Computed values

At the DFT-HSE06 level, Cu2InGaW4O16 (space group C2) shows a D_calc of 7.896 g/cm³, an average nearest-neighbor distance of 1.867 Å, a length of lattice vector a of 9.528 Å, a b lattice parameter of 11.67 Å, a lattice constant c of 4.929 Å and a β (conventional cell) of 91.02 degrees.
According to DFT-r2SCAN, La2CN2O2 (space group P-3m1) has a D_calc of 4.991 g/cm³, an average nearest-neighbor distance of 1.900 Å, a length of lattice vector a of 3.999 Å, a lattice constant c of 8.404 Å and an average La-site bond length (7 nearest neighbors) of 2.539 Å.
According to DFT-r2SCAN, ordered Zr0.5Ti2.5WZn2 (space group I4/mmm) has a D_calc of 8.227 g/cm³, an average nearest-neighbor distance of 2.733 Å, a length of lattice vector a of 4.527 Å, a lattice constant c of 18.91 Å and an average Zr-site bond length (8 nearest neighbors) of 2.828 Å.
At the DFT-r2SCAN level, LaBiFeAlO6 (space group R3) (remark: not the ground state) shows a D_calc of 7.541 g/cm³, an average nearest-neighbor distance of 2.018 Å, a length of lattice vector a of 5.501 Å, a lattice constant c of 13.28 Å and an average Fe-site bond length (6 nearest neighbors) of 2.021 Å.
According to DFT-r2SCAN, CsAuSe2O8 (space group P-1) has a D_calc of 4.926 g/cm³, an average nearest-neighbor distance of 1.803 Å, a length of lattice vector a of 4.354 Å, a b lattice parameter of 5.369 Å, a lattice constant c of 9.462 Å and an average Cs-site bond length (12 nearest neighbors) of 3.310 Å.
According to DFT-r2SCAN, Zn4SeTe3 (space group I-42m) has a D_calc of 5.556 g/cm³, an average nearest-neighbor distance of 2.542 Å, a length of lattice vector a of 6.005 Å, a lattice constant c of 11.99 Å and an average Zn-site bond length (4 nearest neighbors) of 2.601 Å.
According to DFT-r2SCAN, Zr2VC3 (space group Immm) has a D_calc of 6.372 g/cm³, an average nearest-neighbor distance of 2.225 Å, a length of lattice vector a of 3.205 Å, a b lattice parameter of 4.566 Å, a lattice constant c of 9.596 Å and an average V-site bond length (6 nearest neighbors) of 2.219 Å.
At the DFT-r2SCAN level, GaIn3As4 (space group Pmn21) shows a D_calc of 5.501 g/cm³, an average nearest-neighbor distance of 2.526 Å, a length of lattice vector a of 8.464 Å, a b lattice parameter of 7.320 Å, a lattice constant c of 6.957 Å and an average As-site bond length (4 nearest neighbors) of 2.598 Å.
According to DFT-r2SCAN, LaAgZnSb2 (space group P3m1) has a D_calc of 6.795 g/cm³, an average nearest-neighbor distance of 2.849 Å, a length of lattice vector a of 4.604 Å, a lattice constant c of 7.396 Å and an average Sb-site bond length (4 nearest neighbors) of 2.784 Å.
At the DFT-r2SCAN level, ordered YIn1.5Ga1.5Sb4 (space group P3m1) shows a D_calc of 5.156 g/cm³, an average nearest-neighbor distance of 2.777 Å, a length of lattice vector a of 4.538 Å, a lattice constant c of 30.79 Å and an average Sb-site bond length (4 nearest neighbors) of 2.821 Å.
According to DFT-r2SCAN, Mo6GaSi (space group Pm-3) has a D_calc of 9.440 g/cm³, an average nearest-neighbor distance of 2.511 Å, a length of lattice vector a of 4.911 Å and an average Ga-site bond length (12 nearest neighbors) of 2.751 Å.
According to DFT-r2SCAN, BaHfSbP (space group Cm) has a D_calc of 6.856 g/cm³, an average nearest-neighbor distance of 2.844 Å, a length of lattice vector a of 7.285 Å, a b lattice parameter of 12.45 Å, a lattice constant c of 7.856 Å and a β (conventional cell) of 107.2 degrees.
At the DFT-r2SCAN level, ordered K0.5Na0.5CuTe (space group P-3m1) shows a D_calc of 4.714 g/cm³, an average nearest-neighbor distance of 2.841 Å, a length of lattice vector a of 4.414 Å, a lattice constant c of 9.277 Å and an average Cu-site bond length (3 nearest neighbors) of 2.550 Å.
At the DFT-r2SCAN level, ordered Cd0.5Mg0.5S0.5Se0.5 (space group Pmn21) shows a D_calc of 3.994 g/cm³, an average nearest-neighbor distance of 2.501 Å, a length of lattice vector a of 4.197 Å, a b lattice parameter of 7.218 Å, a lattice constant c of 6.801 Å and an average distance from Mg to its 4 nearest neighbors of 2.535 Å.
According to DFT-r2SCAN, MoRu3Si4 (space group R3) has a D_calc of 7.986 g/cm³, an average nearest-neighbor distance of 2.390 Å, a length of lattice vector a of 6.692 Å, a lattice constant c of 8.228 Å and an average Mo-site bond length (13 nearest neighbors) of 2.714 Å.
According to DFT-r2SCAN, Tl4H3F (space group I4/mmm) has a D_calc of 8.722 g/cm³, an average nearest-neighbor distance of 2.704 Å, a length of lattice vector a of 5.408 Å, a lattice constant c of 10.93 Å and an average Tl-site bond length (6 nearest neighbors) of 2.713 Å.